Calculated properties

Formula; Case; Method; Result
[Mn(C2H6O7P2)(H2O)4]⁰(aq); "octahedral, sextet, ligand bound by 2 phosphoryl O, protonated at alcohol O and phosphoryl O ×2; ligand, in any protonation state: 1-hydroxyethane-1,1-diphosphonate"; ωB97M-V/SMD//B3LYP-D4 with no outer waters; "intrinsic atomic orbital (IAO) charge of the Mn atom 1.45 e; intrinsic atomic orbital charge on the 1-hydroxyethane-1,1-diphosphonate ligand -1.62 e; average IAO charge per water ligand 0.04 e; highest IAO charge on any H atom 0.434 e; spin population at the Mn center 4.80"
aqueous [MnF3(H2O)3]; octahedral, quintet; ωB97M-V/SMD//B3LYP-D4 with no outer waters; "intrinsic atomic orbital (IAO) charge of the Mn atom 1.76 e; average intrinsic atomic orbital (IAO) charge per F ligand -0.69 e; average IAO charge per water ligand 0.10 e; highest IAO charge on any H atom 0.443 e; spin population at the Mn center 3.79"
[Mn(C2H4NO2)(H2O)4]+ in water; "octahedral, sextet, ligand bound by 1 amine N and 1 carboxyl O; ligand, in any protonation state: glycinate"; ωB97M-V/SMD//B3LYP-D4 with no outer waters; "intrinsic atomic orbital (IAO) charge of the Mn atom 1.45 e; intrinsic atomic orbital charge on the glycinate ligand -0.77 e; average IAO charge per water ligand 0.08 e; highest IAO charge on any H atom 0.433 e; spin population at the Mn center 4.80"
[Mn(NH3)(OH)(H2O)4]2+ in water; octahedral, S = 2; ωB97M-V/SMD//B3LYP-D4 with no outer waters; "intrinsic atomic orbital (IAO) charge of the Mn atom 1.68 e; intrinsic atomic orbital charge on the ammonia ligand 0.27 e; average IAO charge per water ligand 0.13 e; IAO charge on the hydroxide ligand -0.46 e; highest IAO charge on any H atom 0.451 e; spin population at the Mn center 3.91"
aqueous-phase [Mn(NH3)(H2O)5]3+; octahedral, S = 2; ωB97M-V/SMD//B3LYP-D4 with no outer waters; "intrinsic atomic orbital (IAO) charge of the Mn atom 1.76 e; intrinsic atomic orbital charge on the ammonia ligand 0.39 e; average IAO charge per water ligand 0.17 e; highest IAO charge on any H atom 0.464 e; spin population at the Mn center 3.94"